Simulation summary

formula & system & theory & remark & E_mix (reference: W2Se3Te and Mo2Se3Te sheets of the same type) [meV atom⁻¹] \\
\hline
ordered Mo0.5W0.5Se1.5Te0.5 & freestanding sheet & PBE & doubtful: it includes the strain energy of another functional's geometry & 0.400 \\